Computed values

Calculations on MoGeSi in Cmcm with r²SCAN yield a bulk elastic modulus of 197 GPa.